| compound | case | theory | remark | length of the newly formed Cl-Hf bond in the product [Å] |
|---|---|---|---|---|
| amorphous HfF4 (a-HfF4) | ligand transfer F* + CCl4 → Cl* + CFCl3, which hands Cl to a top Hf atom (originally bonded to 6 F), lateral cell area of 1.39 nm² | r2SCAN+rVV10 | one site of one small amorphous model | 2.32 |
| fluorinated (-111) surface of monoclinic HfO2 with 18.3 F atoms per nm² | ligand transfer F* + SiCl(CH3)3 → Cl* + SiF(CH3)3, which hands Cl to a top Hf atom (originally bonded to 5 F and 3 O), lateral cell area of 1.31 nm² | r2SCAN+rVV10 | a surface atom is also pulled from its site; the product has a lower form; the starting site has a lower form; the surface is metastable, as it has a lower form | 2.29 |